HISS predicts that P on Si's site in HfSiO4 [I41/amd] (net spin 0 μB at charge -1 and 1 μB at charge -2) (remark: it has rearranged away from the named sites; one charge is never the lowest (negative U); such values missed their lab check) has a Franck–Condon relaxation energy in charge state -1 after a vertical transition from charge state -2 of 2.70 eV, a Huang–Rhys factor S for relaxation in charge state -1 from the geometry of charge state -2 of 61, an effective vibrational energy ħΩ of the charge -1 state along the -1/-2 configuration coordinate of 42 meV, an effective vibrational energy ħΩ of the charge -2 state along the -1/-2 configuration coordinate of 42 meV and a free-to-bound emission linewidth at 0 K (hole capture in charge state -2) of 0.69 eV. optB88-vdW//r2SCAN+rVV10 predicts that the reaction Mo(MeCp)(CO)2(NO) → Mo(MeCp)(CO)(NO)* + CO (Mo(MeCp)(CO)2(NO) = dicarbonyl(methylcyclopentadienyl)(nitrosyl)molybdenum) at a full inhibitor layer of bis(dimethylamino)dimethylsilane (bound by SiMe2(NMe2)2 + H* → SiC4H12N* + C2H7N; 1.8 per nm²) on a-Al₂O₃ slab with 7.2 surface OH per nm² (simulation cell cross-section 1.11 nm²) (remark: not checked against measurements; an unconfirmed saddle; one patch of a glass that a learned potential made; the slab has a lower form) has an E_TS relative to the separated reactants of 1.22 eV, an activation barrier relative to the adsorbed state of 2.06 eV and a transition-state destabilization by the inhibitor (positive if raised), inhibited minus uninhibited surface at their respective best sites of 1.19 eV. HSE06 ΔSCF on r2SCAN geometries predicts that a Ga atom (neighbours O at 1.75, 1.80 and 1.80 Å; nearest metal Zn at 2.78 Å; 2.29 Å from the defect) at an O vacancy (charge +2; the missing O was bonded to 2 Ga and 1 Zn; nearest metals Ga at 2.3 Å, Ga at 2.8 Å, Zn at 3.4 Å and In at 4.0 Å) in a-InGaZnO₄ at a low density of 5.24 g/cm³ (remark: not checked against measurements; a learned potential made the glass; without the cell's charged background, about 0.2 eV higher per unit of positive charge) has a Ga 2p BE shift vs. mean Ga BE of the defect-free film of 1.07 eV. transition-state theory on r2SCAN+rVV10 predicts that the reaction Ru(EtCp)2 → C14H17Ru* + H* (by C-H scission; Ru(EtCp)2 = bis(ethylcyclopentadienyl)ruthenium) at a full inhibitor layer of CF3COOH (bound by CF3COOH → C2O2F3* + ½ H2; 6.1 per nm²), less one molecule per cell, on Cu(111) (clean surface) (1.48 nm² periodic slab, gas held at 10 Pa) (remark: not checked against measurements; with estimated vibrations) has a log10 k_r (reverse reaction, k_r in s⁻¹) at 250 °C of 11.9 and a log10 of the reactive sticking coefficient at 250 °C of -7.9. r²SCAN gives a free-standing 1.09 nm diameter [111] nanowire of cubic PtAl [P2₁3] (54-atom Al₂₇Pt₂₇ repeat unit) (remark: not checked against measurements; partly reconstructed from the ideal cut) an excess energy with respect to bulk at 0 K of 0.699 eV/atom and an excess energy normalized by the nominal surface area at 0 K of 2.10 J/m². r²SCAN gives CrB-type SrGe [Cmcm] (r2SCAN structure, axes c < a < b) a (ρ₀λ)_a, constant mean free path of 42.5 ×10⁻¹⁶ Ω m², a (ρ₀λ)_b, constant mean free path of 94.0 ×10⁻¹⁶ Ω m², a product of bulk resistivity and electron mean free path for current along c, with constant mean free path of 25.8 ×10⁻¹⁶ Ω m² and a ρ_0λ from the directionally averaged conductivity in the constant-mean-free-path approximation of 41.1 ×10⁻¹⁶ Ω m². B3LYP-D4/C-PCM with no outer waters gives the [Au(C₂O₄)(H₂O)₂]⁺ cation in water (square planar, singlet, ligand bound by 2 carboxyl O; ligand, in any protonation state: oxalate) a highest harmonic frequency of 3721 cm⁻¹. RPBE//rev-vdW-DF2 predicts that the surface reaction Mo(C₆H₆)(CO)_ads → Mo(CO)_ads + C₆H₆_ads on Mo(110) with an O precoverage of 8.0 × 10¹⁴ atoms/cm² (cell cross-section 1.12 nm^2) (remark: the barrier may be too high, as the path starts above the reactants' lowest state; the layer rearranges into a higher form than its reference, and a lower one may exist; only an estimate, as no saddle converged; it binds differently on the clean surface) has a ΔE_a,app (covered − clean), with gas-phase reference states of 2.74 eV.